First-principles data

Compound, Space group, System, Method, Remark, Result
NbxMn1−xRh (x = 0.5), P4/mmm, chemically disordered alloy, r2SCAN, -, ΔH_mix -12.9 meV per atom; interaction parameter Ω -0.103 eV per shared site; volumetric mass density 9.80 g/cc; volume expansion relative to Vegard's rule 0.6 %
Hg0.114Cd0.886Te, F-43m, random alloy, r2SCAN+rVV10, -, ΔH_mix 1.5 meV per atom; interaction parameter Ω 0.029 eV per shared site; volumetric mass density 6.00 g/cc; volume expansion relative to Vegard's rule -0.1 %
Al3.5In0.5C3, R-3m, random alloy, r2SCAN, -, ΔH_mix 48.4 meV per atom; interaction parameter Ω 0.774 eV per shared site; volumetric mass density 3.68 g/cc; volume expansion relative to Vegard's rule 0.3 %
InxMo1−xN (x = 0.75), P6_3mc, chemically disordered alloy, r2SCAN, "The cell didn't keep the structure that is given, since its atoms moved up to 1.2 Å from their sites, so its values are those of a distorted form", ΔH_mix 128.6 meV per atom; interaction parameter Ω 1.372 eV per shared site; net spin magnetization 0.07 μB per atom; volumetric mass density 6.84 g/cc; volume expansion relative to Vegard's rule 3.1 %